DFT results

1. beta-Ga2O3 (C2/m), H on O's site, threefold (two tetrahedral Ga neighbors) O site, charge +1, no free-carrier scattering, 1e20 defects/cm³, 300 K, relaxation-time approximation: PBEsol (partly with r2SCAN force constants) + T-matrix and Boltzmann transport (remark: the same calculation in r2SCAN missed its lab check on dopants that give free carriers; the defect's scattering is probably a little low) phonon frequency (below which 50% of the heat is carried) 2.1 THz, phonon mean free path (below which 50% of the heat is carried) 79 nm
2. cubic diamond (carbon), Cl_{C}, q = +2, S = 1/2, n_def = 1 × 10²⁰ cm⁻³, T = 300 K, RTA solution, no scattering by free electrons or holes: HSE06 (partly with r2SCAN force constants) + T-matrix and Boltzmann transport (remark: the same calculation in r2SCAN missed its lab check on dopants that give free carriers; leaves out scattering by the defect's spin or reorientation; from a small supercell, whose images affect the defect strongly; the force constants are rough) phonon frequency (below which 50% of the heat is carried) 4.7 THz, phonon mean free path (below which 50% of the heat is carried) 2100 nm
3. zinc-blende GaAs (F-43m), vacancy on As's site, charge +1, no free-carrier scattering, 1e20 defects/cm³, 300 K, relaxation-time approximation: PBEsol (partly with r2SCAN force constants) + T-matrix and Boltzmann transport (remark: the same calculation in r2SCAN missed its lab check on dopants that give free carriers; the defect's scattering is probably a little low; a lower structure may have been missed; this charge state may not be the stable one) phonon frequency (below which 50% of the heat is carried) 1.0 THz, phonon mean free path (below which 50% of the heat is carried) 190 nm
4. 4H-silicon carbide, Zr_{C}, 4H, C(k) site, q = +1, 1 unpaired electron, off-center Zr, phonon-carrier scattering neglected, defect concentration 1×10²⁰ cm⁻³, T = 300 K, RTA: r2SCAN + T-matrix and Boltzmann transport (remark: this method missed its lab check on dopants that give free carriers; the defect's scattering is probably a little low; leaves out scattering by the defect's spin or reorientation) phonon frequency (below which 50% of the heat is carried) 2.1 THz, phonon mean free path (below which 50% of the heat is carried) 2300 nm
5. zinc-blende InAs (F-43m), 300 K, relaxation-time approximation: r2SCAN + Boltzmann transport (3- and 4-phonon and isotope scattering) (remark: the host's gap nearly or wholly closes in this functional) phonon frequency (below which 10% of the heat is carried) 0.40 THz, phonon frequency (below which 50% of the heat is carried) 1.1 THz, phonon frequency (below which 90% of the heat is carried) 2.3 THz
6. wurtzite aluminum nitride, Co_{Al}, neutral charge state, spin moment 4 μB, defect density 1×10²⁰ cm⁻³, within the RTA at 300 K: HSE06 (partly with r2SCAN force constants) + T-matrix and Boltzmann transport (remark: the same calculation in r2SCAN missed its lab check; leaves out scattering by the defect's spin or reorientation) phonon frequency (below which 50% of the heat is carried) 3.3 THz, phonon mean free path (below which 50% of the heat is carried) 450 nm
7. zinc blende boron phosphide (F-43m), P vacancy, defects of charge +1 at 1×10²⁰ cm⁻³, 300 K, single-mode relaxation time approximation, no scattering by free electrons or holes: PBEsol (partly with r2SCAN force constants) + T-matrix and Boltzmann transport (remark: the same calculation in r2SCAN missed its lab check on dopants that give free carriers; from a small supercell, whose images affect the defect strongly; a lower structure may have been missed; this charge state may not be the stable one) phonon frequency (below which 50% of the heat is carried) 2.7 THz, phonon mean free path (below which 50% of the heat is carried) 790 nm
8. zinc blende aluminum arsenide, Zn_{i}, defects of charge +2 at 1×10²⁰ cm⁻³, 300 K, single-mode relaxation time approximation, no scattering by free electrons or holes: r2SCAN + T-matrix and Boltzmann transport (remark: this method missed its lab check on dopants that give free carriers; the defect's scattering is probably a little low) phonon frequency (below which 50% of the heat is carried) 1.5 THz, phonon mean free path (below which 50% of the heat is carried) 420 nm
9. diamond cubic silicon (Fd-3m), Be_{Si}, defects of charge -2 at 1×10²⁰ cm⁻³, 300 K, single-mode relaxation time approximation, no scattering by free electrons or holes: PBEsol (partly with r2SCAN force constants) + T-matrix and Boltzmann transport (remark: the same calculation in r2SCAN missed its lab check on dopants that give free carriers) phonon frequency (below which 50% of the heat is carried) 2.1 THz, phonon mean free path (below which 50% of the heat is carried) 810 nm
10. wurtzite GaN (P63mc), Fe on Ga's site, charge +1, 4 unpaired electrons, no free-carrier scattering, 1e20 defects/cm³, 300 K, relaxation-time approximation: PBEsol (partly with r2SCAN force constants) + T-matrix and Boltzmann transport (remark: the same calculation in r2SCAN missed its lab check on dopants that give free carriers; the defect's scattering is probably a little low; leaves out scattering by the defect's spin or reorientation; from a small supercell, whose images affect the defect strongly; sensitive to a small gap between the defect's levels) phonon frequency (below which 50% of the heat is carried) 2.2 THz, phonon mean free path (below which 50% of the heat is carried) 460 nm
11. bixbyite In2O3 (Ia-3), Li on In's site, C2-symmetric In site, charge -2, no free-carrier scattering, 1e20 defects/cm³, 300 K, relaxation-time approximation: HSE06 (partly with r2SCAN force constants) + T-matrix and Boltzmann transport (remark: the same calculation in r2SCAN missed its lab check on dopants that give free carriers; the defect's scattering is probably a little low; the change in the bonds probably reaches beyond the atoms calculated; rough, as an atom is too loosely held to be harmonic) phonon frequency (below which 50% of the heat is carried) 1.2 THz, phonon mean free path (below which 50% of the heat is carried) 150 nm
12. indium gallium zinc oxide (R3m), Sb_{Ga}, modeled as ordered, q = +2 defects at 1E20/cm³, 300 K, single-mode relaxation-time approximation, no phonon scattering by electrons or holes: r2SCAN + T-matrix and Boltzmann transport (remark: this method missed its lab check on dopants that give free carriers; the defect's scattering is probably a little low; the real, disordered material conducts heat much less well) phonon frequency (below which 50% of the heat is carried) 1.6 THz, phonon mean free path (below which 50% of the heat is carried) 230 nm